First-principles data

Crystal	Symmetry	System	Method	Remark	Result
initially bare m-HfO2(-111) at an oxygen replacement density of 0.8 nm⁻², with 2 Cl taking the place of each O	-	1.31 nm² cell	RPBE//r²SCAN+rVV10	-	vacuum level shift relative to the unmodified surface, referenced to the electrostatic potential deep in the slab 0.35 eV
wurtzite GaN with 25% Be and 25% Sn on the cation sublattice	-	stress-free, one quasi-random Ga24Be12Sn12N48 cell, single domain	r2SCAN meta-GGA	not checked against measurements	e33 1.03 C/m2; e31 -0.41 C/m2; e15 -0.20 C/m2; piezoelectric stress constant e31,f of a clamped thin film -0.71 C/m2
C	Fd-3m	Ce on C's site, charge +2, no free-carrier scattering, 1e20 defects/cm³	PBEsol (partly with r²SCAN force constants) + T-matrix and Boltzmann transport	the same calculation in r2SCAN missed its lab check on dopants that give free carriers; from a small supercell, whose images affect the defect strongly	phonon thermal conductivity degradation (T = 300 K) 84 %; additional thermal resistivity at room temperature 2.3 m K/kW
amorphous phase of In-Ga-Zn-O with 4:1:1 cation stoichiometry	-	In atom (bonded to 5 O; 3.32 Å from the defect) at interstitial H (charge -1; as a hydroxyl; nearest metals In at 2.4 Å, Zn at 2.5 Å, In at 2.5 Å, In at 2.8 Å and In at 2.9 Å)	HSE06 on r²SCAN geometries	such values missed their lab check, which had only other elements; a learned potential made the glass; metals trap two of the electrons, and in HSE06 such forms are almost never as stable as charge +1; includes a lasting rearrangement of the glass	C_Q(¹¹⁵In) -136 MHz
pristine Pt(111)	-	one impact of a neutral 6.8 eV Xe atom, incident at 45° from the normal, on a line that passes 0.88 Å from Pt at the top and 1.29 Å from Pt at the top, slab at 0 K, depths below the host's highest atom, negative above it	r²SCAN molecular dynamics	one trajectory, not a mean	nearest-neighbor distance dNN of the projectile at 1.3 fs 4.43 Å; nearest-neighbor distance dNN of the projectile at 24 fs 3.86 Å; nearest-neighbor distance dNN of the projectile at 44.4 fs 3.40 Å; nearest-neighbor distance dNN of the projectile at 64.8 fs 3.01 Å; nearest-neighbor distance dNN of the projectile at 85.8 fs 2.73 Å; nearest-neighbor distance dNN of the projectile at 108.5 fs 2.24 Å
α-quartz silicon dioxide	-	germanium-for-silicon substitution next to hydrogen in an interstitial position, charge 0, spin 1/2, about C1 symmetry, nucleus: Si with 4 O at 1.60 to 1.61 Å, 3.21 Å from the atom with the most spin	HSE06 hybrid DFT	this charge is never the stable one; the isotropic part lacks core polarization	weakest principal silicon-29 hyperfine coupling -12.8 MHz; ²⁹Si A-tensor principal component of second-largest magnitude -13.1 MHz; largest-magnitude principal value of the ²⁹Si hyperfine tensor -17.9 MHz
W (tungsten)	Im-3m, #229	free-standing wire, 1.65 nm across and running along [111],, 37 atoms per repeat	PBEsol on rescaled r²SCAN geometries	not checked against measurements	energy per atom relative to the bulk crystal at 0 K 0.897 eV/atom; effective surface energy γ_eff at 0 K (excess energy per nominal area) 3.76 J/m²
the reaction SiH2Br* → SiH2* + Br* on Si-terminated hexagonal MoSi2(10-11)	-	-	rev-vdW-DF2	-	silicon-bromine distance in the activated complex (bond being broken) 2.92 Å; magnitude of the TS imaginary frequency with the slab atoms held fixed 70 cm^-1; net charge on the adsorbate at the saddle point (Bader partitioning) -0.42 e; zero-point energy contribution to the forward activation barrier -0.01 eV
amorphous phase of In-Ga-Zn-O with 4:2:3 cation stoichiometry	-	O atom (neighbours Zn at 1.89 Å (which has 4 O), Zn at 1.96 Å (4 O), In at 2.05 Å (4 O), In at 2.62 Å (6 O); 1.84 Å from the defect) at an O vacancy (charge +2; the missing O was bonded to 2 In, 1 Ga and 1 Zn; nearest metals Zn at 2.0 Å, In at 2.2 Å, Ga at 2.3 Å, In at 2.6 Å and Zn at 3.1 Å), 1 eV broadening, energy scale calibrated to ZnO's measured peak	r²SCAN with a full core hole	not checked against measurements; a learned potential made the glass	peak absorption cross section at the oxygen K edge (1st peak out of 3) 0.96 Mb; O K-edge XANES peak height (absolute cross section, 2nd of 3 peaks) 0.97 Mb; photoabsorption cross-section σ at the 3rd of 3 O K-edge peaks 0.56 Mb
4H-silicon carbide	-	calcium-for-silicon substitution, 4H polytype, quasi-cubic (k) Si site, charge +1, 3 unpaired electrons, no free-carrier scattering, 1e20 defects/cm³, averaged over directions	HSE06 (partly with r²SCAN force constants) + T-matrix and Boltzmann transport	the same calculation in r2SCAN missed its lab check on dopants that give free carriers; the defect's scattering is probably a little low; leaves out scattering by the defect's spin or reorientation; from a small supercell, whose images affect the defect strongly	lattice thermal conductivity κL at 200 K 240 W/m-K; lattice thermal conductivity κL at 400 K 125 W/m-K; lattice thermal conductivity κL at 600 K 88.9 W/m-K
gas-phase dissociative electron attachment e⁻ + ZrCp(NMe2) → ZrCp⁻ + NMe2	-	-	r²SCAN-D4//ωB97X-D3(BJ)	not checked against measurements	0 K thermochemical threshold energy 2.96 eV
zinc blende Ge0.5Si0.5	-	arsenic in an interstitial position	r²SCAN with HSE06 band edges	a lower state may be missing; such peaks were too low in GaN	peak photon energy emitted if electron capture by the +1 charge state is radiative 0.40 eV
reactant complex of the gas-phase reaction Al(CH3CH(CH3)O)(CH3)2 + Si(OH)(OSiH3)3 → Al(CH3)2(OH) + Si(OSiH3)3(OCH(CH3)2)	-	singlet; second reactant: a molecular model of a lone silanol; surface modeled: silica	PW6B95-D3(BJ)//ωB97X-D3(BJ)	not checked against measurements	H(298 K) − ΣH(free reactants, 298 K) -103.7 kJ mol⁻¹
bare Mo(110)	-	surface Mo atom (bonded to 10 Mo, and to C and O of the adsorbate; 0.1 Å above the adsorbate-free surface's top heavy atom; one of 6 alike) beside the adsorbed product of the step W(CO)6 → W(CO)5* + CO*, coverage 0.89 per nm²	r²SCAN ΔSCF on r²SCAN+rVV10 geometries	its lab check passed, but had no case like this; the product may have lower forms	Mo 3d5/2 XPS peak position on a Fermi-referenced binding-energy scale calibrated with one measured line 227.83 eV; ΔEB(Mo 3d5/2) relative to the substrate line -0.06 eV; initial-state contribution to the substrate-referenced molybdenum 3d5/2 binding-energy shift 0.07 eV; screening component of the substrate-referenced molybdenum 3d5/2 binding-energy shift -0.13 eV
O interstitial in amorphous InGaZnO4 (cooling rate 270 K/ps)	-	at a site where it rests at charge 0 as a peroxide ion, with O bonded to In at 2.18 Å, In at 2.21 Å, and O bonded to In at 2.11 Å, Fermi level at the conduction band minimum, against ½O2	HISS	a learned potential made the glass; not checked against measurements, and a related check on crystals missed; a single hole may be bound too weakly; one site in one model	formation energy of the defect in the -1 charge state 0.38 eV
amorphous phase of In-Ga-Zn-O with 2:2:1 cation stoichiometry	-	In atom (bonded to 5 O; 3.92 Å from the defect) at interstitial H (charge +1; as a hydroxyl; nearest metals Ga at 2.3 Å, Zn at 2.6 Å, Ga at 2.9 Å, In at 3.1 Å and Ga at 3.2 Å)	HSE06 on r²SCAN geometries	such values missed their lab check, which had only other elements; a learned potential made the glass; includes a lasting rearrangement of the glass	C_Q(¹¹⁵In) -172 MHz
Si (silicon)	-	silicon self-interstitial, charge +1, spin 1/2, about C3v symmetry, nucleus: Si with 4 Si at 2.38 to 2.39 Å, 2.79 Å from the atom with the most spin	DD-PBE0 on HSE06 geometries	this charge is never the stable one; the isotropic part lacks core polarization	Si-29 contact hyperfine constant -93.1 MHz; b(²⁹Si) (A∥ = a + 2b) 0.24 MHz
bimolecular gas-phase addition step BCl3 + MoOCl4 → Mo(BCl2O)Cl5	-	-	transition-state theory with Eckart tunneling on PBE0-D3(BJ)//ωB97X-D3(BJ)	not checked against measurements; may be far slower at low pressure	log10 rate constant (cm3 molecule-1 s-1, 100 °C, high-P limit) -22.5; log10 rate constant (cm3 molecule-1 s-1, 200 °C, high-P limit) -20.9; log10 rate constant (cm3 molecule-1 s-1, 300 °C, high-P limit) -19.9; log10 rate constant (cm3 molecule-1 s-1, 400 °C, high-P limit) -19.1
gas-phase reaction WCl3(NMe2)3 → WCl3(NMe2)2 + NMe2	-	-	r²SCAN-D4//PBE0-D3(BJ)	not checked against measurements	BDE_298 206.0 kJ mol⁻¹
gas-phase dissociative electron attachment e⁻ + GeH3Et → GeH3⁻ + C2H5	-	-	r²SCAN-D4//ωB97X-D3(BJ)	not checked against measurements	0 K thermochemical threshold energy 1.30 eV
gas-phase electron-impact dissociative ionization e + SiOF → SiO⁺ + F + 2e	-	-	PBE0-D3(BJ)//ωB97X-D3(BJ)	not checked against measurements	0 K thermochemical threshold energy 15.07 eV
zinc blende aluminium phosphide	-	fluorine-for-phosphorus substitution, neutral, F relaxed off the site, like an interstitial beside a vacancy, 1e20 defects/cm³	r²SCAN + T-matrix and Boltzmann transport	this method missed its lab check	mean phonon relaxation rate due to defect scattering at 1 THz 0.30 ns⁻¹; mean phonon relaxation rate due to defect scattering at 1.5 THz 1.9 ns⁻¹; mean phonon relaxation rate due to defect scattering at 2 THz 9.7 ns⁻¹; mean phonon relaxation rate due to defect scattering at 3 THz 120 ns⁻¹; mean phonon relaxation rate due to defect scattering at 4 THz 96 ns⁻¹; mean phonon relaxation rate due to defect scattering at 6 THz 130 ns⁻¹
Si-Si bond oxidation by H2O2 in water (silicon cluster model SiH2(OH)-SiH2OH)	-	3 further explicit waters, etchant at 1 mol/L, multistep oxidation	r²SCAN-D4/SMD//B3LYP-D4	this method missed its lab check	free energy of activation ΔG_act (25 °C, max. rise from reactants or any prior minimum) 67.5 kJ mol⁻¹; per-bond log10 TST rate (rate in s⁻¹) for 1 M etchant at T = 25 °C 1.0
gas-phase reaction RhI3 + H2 → RhHI2 + HI	-	-	ωB97M-V//PBE0-D3(BJ)	not checked against measurements; a ground state's spin is unsure	heat of reaction at 298 K (ΔH, negative if exothermic) 38.6 kJ mol⁻¹; reaction Gibbs energy, ΔrG, at T = 298 K and p = 1 bar 27 kJ mol⁻¹; reaction Gibbs energy, ΔrG, at T = 500 K and p = 1 bar 17 kJ mol⁻¹; reaction Gibbs energy, ΔrG, at T = 700 K and p = 1 bar 8 kJ mol⁻¹